Simulation summary

Formula, Symmetry, System, Functional, Remark, Result
Sr2TeSe2, I4/mmm, pressurized to 4 GPa, DFT (PBEsol), -, average electron effective mass 0.31 m0
Fe5Ge2Si, Fmmm, -, HSE06 hybrid DFT, not the ground state, DOS within ~0.4 eV of E_F 0.235 states/eV per atom; maximum local spin moment 3.494 μB
Fe3Ni, P2/m, "+2% strain along [100], no Poisson relaxation", PBEsol+DMFT, -, maximum PM-phase persistent d-shell moment 1.965 μB; maximum equal-time d-shell moment 2.441 μB
Pt2FeCo, Imm2, -, DFT (PBEsol), -, D_calc 15.83 g/cm³; nearest-neighbor distance averaged over all atoms 2.457 Å; lattice constant a 2.763 Å; lattice parameter b 4.358 Å; cell length c 8.800 Å; mean bond length between the Pt site and its 8 nearest neighbours 2.644 Å